Computed values

Task: estimate the r2SCAN result for triclinic GaPd8Te2 (No. 2).
Answer: unit-cell parameter a 4.268 Å, b 6.631 Å, cell length c 7.430 Å, theoretical density 10.67 g cm⁻³, average nearest-neighbor distance 2.607 Å and closest atom–atom distance 2.559 Å